Q: What does LDA give for O6 Sb1 Y1 Zr1 (P$\bar{3}$1c, #163) (remark: doubtful)?
A: The hole mass (harmonic mean over directions) is 1.855 m_e.

Task: estimate the PBEsol result for ordered MgSb$_{0.5}$As$_{1.5}$ (Cmc2$_1$, #36) (at 2 gigapascals).
Answer: hole mass (harmonic mean over directions) 0.256 m_e

Task: estimate the GFN1-xTB (tight binding) result for anatase TiO$_2$ (+0.75% shear deformation between [001] and [110]) (remark: doubtful).
Answer: hole mass (harmonic mean over directions) 1.199 m_e
Experimentally, unstrained TiO2 (anatase, I41/amd) has a hole mass of 0.8 m_e.

Q: What does r²SCAN give for Ba2 I1 K1 O6 (R$\bar{3}$, #148) (uniaxial [11$\bar{2}$0] strain of -0.8%) (remark: doubtful: the cells may differ in a second way, such as a distortion that only some of them made, so their differences needn't come from the stated change)?
A: The hole mass (harmonic mean over directions) is 2.388 m_e, the energy relative to the unstrained cell is -0.014 meV/atom and the uniaxial stress, positive in tension is 0.045 GPa.

Q: What does r²SCAN give for Hg1 Pb2 S1 Se1 Te1 (Cm, #8)?
A: The hole mass (harmonic mean over directions) is 0.367 m_e.

Q: What does r2SCAN+rVV10 give for F1 Ir1 Se1 (P3m1, #156)?
A: The hole mass (harmonic mean over directions) is 0.650 m_e.

Q: What does LDA give for ordered Ga$_{0.5}$Al$_{0.5}$P (P3m1, #156) (+1% equibiaxial strain in (0001))?
A: The hole mass (harmonic mean over directions) is 0.346 m_e, the energy relative to the unstrained cell is 2.408 meV/atom and the mean in-plane stress, positive in tension is 1.964 GPa.

Task: estimate the rVV10 result for C$_{10}$H$_{10}$Br$_2$N$_2$ (P$\bar{1}$, #2) (at 4 gigapascals).
Answer: hole mass (harmonic mean over directions) 2.108 m_e

Q: What does r²SCAN give for Ag1 Ba1 Lu1 S3 (Cmcm, #63) (-1% equibiaxial strain in (001))?
A: The hole mass (harmonic mean over directions) is 0.612 m_e, the energy relative to the unstrained cell is 2.138 meV/atom and the mean in-plane stress, positive in tension is -1.236 GPa.

Task: estimate the rVV10 result for C2 N2 Te1 (Cmce, #64) (at 4.5 gigapascals).
Answer: hole mass (harmonic mean over directions) 0.762 m_e

Task: estimate the r²SCAN result for Au2 Bi1 K4 P1 (Amm2, #38) (uniaxial [100] strain of -2%) (remark: doubtful).
Answer: hole mass (harmonic mean over directions) 1.273 m_e

Task: estimate the HSE06+D3(BJ) result for C$_4$H$_{12}$Br$_2$CuN$_{20}$ (P4nc, #104).
Answer: hole mass (harmonic mean over directions) 1.121 m_e and largest spin moment on one atom 0.756 μB